First-principles data

decomposition of SiH$_{2}$I$_{2}$* to SiH$_{2}$I* + I* over silicon-terminated NbSi$_{2}$(10$\bar{1}$2) with preadsorbed niobium (16.9 atoms/nm²), 1.53 nm² cell by optB88-vdW//rev-vdW-DF2 (remark: the same calculation in rev-vdW-DF2 missed its lab check on clean surfaces' barriers; the surface itself rearranges; the layer rearranges into a lower form than its reference; an adsorbed state may be short-lived; the layer has a lower arrangement that the search missed; the layer is metastable; no saddle, as the path falls straight to the products; a reactant or product has no intact minimum; further bonds break past the saddle) → energy of the highest point on the proposed reaction path with respect to the isolated adsorbed products 3.42 eV
loss of one O atom from adsorbed O$_{3}$ to the Ru(0001) surface, leaving O$_{2}$* and O*, at a C$_{2}$H$_{5}$ precoverage of 2.9 per nm², 1.02 nm² cell by optB88-vdW//rev-vdW-DF2 (remark: the same calculation in rev-vdW-DF2 missed its lab check on clean surfaces' barriers; an adsorbed state may be short-lived; it may split as it lands; the layer rearranges into a higher form than its reference, and a lower one may exist; the search may have missed a lower arrangement of the layer; no saddle, as the path falls straight to the products; a reactant or product has no intact minimum) → energy of the highest point on the proposed reaction path with respect to the isolated adsorbed products 3.32 eV